Calculations on the reaction Ta-O + HBr → Ta-Br + H-O of one molecule with one Ta-O bond in a-Ta$_2$O$_5$ (unreacted molecule adjacent to a 2.01 Å bond picked for a low-energy TS, target Ta 5-fold coordinated by O, leaving O 3-fold by Ta at 100° and 141° to the bond) with r2SCAN+rVV10 (remark: a learned potential made the glass) yield an internuclear distance r between the attacked tantalum and the leaving oxygen of 2.02 Å, a d(Ta–Br) between the attacked atom and the Br from the molecule of 3.01 Å, a distance d(Br–H) between the molecule's Br and the H being transferred of 1.45 Å and an internuclear distance r from the migrating H to the leaving-group O of 2.39 Å.